At the r2SCAN on r2SCAN+rVV10 geometries level, a Zr atom (in C9H17N2O3Zr; bonded to 2 N and 5 C, and to 2 O of the surface) of the adsorbed product of the step O-Zr(C5H5)(NMe2)2* + O3 → O-Zr(C5H5)(NMe2)(NMeCH2-OOOH)* (earlier: ZrCp(NMe2)3 binds at O-H and loses NMe2 as HNMe2) on hydroxylated m-ZrO2(-111) slab with 4.5 bridge-bonded OH per nm² of surface (surface coverage 0.75 nm⁻²) (remark: the product may have lower forms) shows a ground-state q_Bader(Zr) of 2.36 e, a final-state Bader charge of Zr, including the core-hole charge of 2.25 e and a Bader electrons gained by the adsorbate upon core-hole creation (overestimates the charge transfer) of 0.41.